First-principles data

With rev-vdW-DF2, we obtain for tetragonal Bi2OSe2 (space group P4/nmm, #129) an atomic volume of 24.3 Å3/atom.